compound, space group, case, functional, remark, result
Mo3Rh2Ni, "P-6m2, hexagonal", -, HSE06 hybrid DFT, -, D(E) averaged from about 0.2 eV below to about 0.2 eV above EF 0.706 states/eV per atom
Sn4PbGeSi2, "Cm, monoclinic", +3% biaxial strain in the (001) plane, BEEF-vdW, -, D(E) averaged from about 0.2 eV below to about 0.2 eV above EF 0.184 states/eV per atom; strain energy 11.56 meV/atom; mean biaxial stress (tension positive) 1.852 GPa
Y2HfIn2, "Immm, orthorhombic", -, LAK, -, D(E) averaged from about 0.2 eV below to about 0.2 eV above EF 1.035 states/eV per atom
PdNi3Ge2, P4mm, -, HISS, -, D(E) averaged from about 0.2 eV below to about 0.2 eV above EF 0.128 states/eV per atom
Mg3Ti4Al, "P4/mmm, tetragonal", on the lattice of Mg3Sc4Al, HSE06 hybrid DFT, -, D(E) averaged from about 0.2 eV below to about 0.2 eV above EF 0.573 states/eV per atom; DOS spin polarization near EF 5.06 %; max. atomic spin moment ms 1.302 Bohr magnetons
CdScSe2, "R-3m, rhombohedral", -, DFT-LDA, -, D(E) averaged from about 0.2 eV below to about 0.2 eV above EF 0.598 states/eV per atom; Fermi velocity averaged over the Fermi surface 3.456 10⁵ m/s
NiAuTe, P4/nmm, -, DFT-LDA, -, D(E) averaged from about 0.2 eV below to about 0.2 eV above EF 0.461 states/eV per atom
RuIr7, "Fm-3m, cubic", -, HSE06 hybrid DFT, -, D(E) averaged from about 0.2 eV below to about 0.2 eV above EF 0.734 states/eV per atom; Hill-averaged shear modulus GH 279.3 GPa; polycrystalline Young's modulus (Hill) 677.4 GPa; elastic stiffness c11 688.4 GPa; elastic stiffness c12 245.3 GPa; elastic stiffness c44 326.1 GPa
Sn3GeSi2, "Imm2, orthorhombic", -, r2SCAN+rVV10, -, D(E) averaged from about 0.2 eV below to about 0.2 eV above EF 0.026 states/eV per atom
RuPdAl2, Fm-3m, -, revTPSS, -, D(E) averaged from about 0.2 eV below to about 0.2 eV above EF 0.350 states/eV per atom; Fermi velocity averaged over the Fermi surface 4.846 10⁵ m/s
Ni2In3, "P-3m1, trigonal", "+1.6% uniaxial strain along [11-20], other dimensions held", DFT (PBEsol), -, D(E) averaged from about 0.2 eV below to about 0.2 eV above EF 0.342 states/eV per atom; strain energy 2.344 meV/atom; applied uniaxial stress (σ > 0 for tension) 2.587 GPa
rocksalt ZrN, "Fm-3m, cubic", +4.5% shear strain between [001] and [110], HSE06 hybrid DFT, -, D(E) averaged from about 0.2 eV below to about 0.2 eV above EF 0.270 states/eV per atom; Fermi velocity averaged over the Fermi surface 11.96 10⁵ m/s; stress in shear 5.757 GPa
MgTiPdIn, "P4mm, tetragonal", on the lattice of MgTiCuIn, AM05, -, D(E) averaged from about 0.2 eV below to about 0.2 eV above EF 0.906 states/eV per atom; Fermi velocity averaged over the Fermi surface 2.816 10⁵ m/s
Sn2Si3C3, "Pm, monoclinic", -, r2SCAN meta-GGA, -, D(E) averaged from about 0.2 eV below to about 0.2 eV above EF 0.175 states/eV per atom
Ta2Cu, "I4/mcm, tetragonal", -, DFT (PBEsol), -, D(E) averaged from about 0.2 eV below to about 0.2 eV above EF 0.714 states/eV per atom; Hill-averaged shear modulus GH 97.70 GPa; polycrystalline Young's modulus (Hill) 254.8 GPa; elastic stiffness c11 328.0 GPa; elastic stiffness c12 157.6 GPa; elastic stiffness c13 161.0 GPa
ZrTi2NbN4, "R3m, rhombohedral", on the lattice of ZrTi2VN4, r2SCAN meta-GGA, -, D(E) averaged from about 0.2 eV below to about 0.2 eV above EF 0.367 states/eV per atom
Ga2SbB2P5, Cm, on the lattice of Ga2AlB2P5, DFT (PBEsol), -, D(E) averaged from about 0.2 eV below to about 0.2 eV above EF 0.240 states/eV per atom
TaRh2, "Cmcm, orthorhombic", -3.6% biaxial strain in the (010) plane, AM05, -, D(E) averaged from about 0.2 eV below to about 0.2 eV above EF 0.718 states/eV per atom
Zr2NbMoN4, "Pmm2, orthorhombic", -, DFT (PBEsol), -, "D(E) averaged from about 0.2 eV below to about 0.2 eV above EF 0.440 states/eV per atom; Hill-averaged shear modulus GH 171.5 GPa; polycrystalline Young's modulus (Hill) 432.9 GPa; ν_VRH 0.262; speed of sound (longitudinal, polycrystalline) 8.079 km/s; transverse sound velocity vt of the polycrystalline aggregate 4.588 km/s"
Pd2Au2Al, I4/mmm, -, r2SCAN+SOC, -, D(E) averaged from about 0.2 eV below to about 0.2 eV above EF 0.289 states/eV per atom
HfPb2, "P4/nmm, tetragonal", on the lattice of HfSb2, DFT-LDA, -, D(E) averaged from about 0.2 eV below to about 0.2 eV above EF 0.650 states/eV per atom
Nb4N5, "I4/m, tetragonal", -0.8% biaxial strain in the (001) plane, LAK, -, D(E) averaged from about 0.2 eV below to about 0.2 eV above EF 0.189 states/eV per atom
Cr5Ru3, "P4/mmm, tetragonal", -, DFT (PBEsol), -, D(E) averaged from about 0.2 eV below to about 0.2 eV above EF 1.358 states/eV per atom
Sc7In, Fm-3m, -, DFT (PBEsol), -, D(E) averaged from about 0.2 eV below to about 0.2 eV above EF 1.400 states/eV per atom; Hill-averaged shear modulus GH 32.00 GPa; polycrystalline Young's modulus (Hill) 81.59 GPa; elastic stiffness c11 83.09 GPa; elastic stiffness c12 49.03 GPa; elastic stiffness c44 48.76 GPa
WC-type MoP, -, +2% biaxial strain in the (11-20) plane, HISS, -, D(E) averaged from about 0.2 eV below to about 0.2 eV above EF 0.274 states/eV per atom; Fermi velocity averaged over the Fermi surface 8.201 10⁵ m/s; strain energy 19.62 meV/atom; mean biaxial stress (tension positive) 11.01 GPa
HgMoN2, "P63mc, hexagonal", -, PBEsol+SOC, -, D(E) averaged from about 0.2 eV below to about 0.2 eV above EF 0.209 states/eV per atom
Nb2Ge, "P-62m, hexagonal", -, DFT-LDA, -, D(E) averaged from about 0.2 eV below to about 0.2 eV above EF 0.963 states/eV per atom
NbWSiC3, "P3m1, trigonal", -, WC, -, D(E) averaged from about 0.2 eV below to about 0.2 eV above EF 0.439 states/eV per atom
Ga2NP, "P3m1, trigonal", +2.4% biaxial strain in the (10-10) plane, r2SCAN meta-GGA, "doubtful: the average over energy may be far from the value at the Fermi level itself, and can even change the other way", D(E) averaged from about 0.2 eV below to about 0.2 eV above EF 0.064 states/eV per atom
ordered Sn0.25Ge0.75, "I-42d, tetragonal", -, v2-sregTM, -, D(E) averaged from about 0.2 eV below to about 0.2 eV above EF 0.009 states/eV per atom
VMo, Pm-3m, -, rSCAN, -, D(E) averaged from about 0.2 eV below to about 0.2 eV above EF 0.673 states/eV per atom; Fermi velocity averaged over the Fermi surface 6.711 10⁵ m/s
ordered ScP0.25As0.75, "Cmmm, orthorhombic", +1.5% uniaxial strain along [010], r2SCAN meta-GGA, -, D(E) averaged from about 0.2 eV below to about 0.2 eV above EF 0.105 states/eV per atom; strain energy 2.592 meV/atom; applied uniaxial stress (σ > 0 for tension) 2.717 GPa